DFT results

At the MVS level, neutral Al on the In site (site 1 of 2) in In₃AlAs₄ (space group R3̄m) (32-atom cell) shows an electronic density of states near the Fermi level (within about 0.4 eV) of 0.388 states/eV per atom.
According to SG4, BaSrSO (space group I4̄m2) has an average electronic part of the relative permittivity of 4.696 and a polarization-averaged long-wavelength refractive index of 2.167.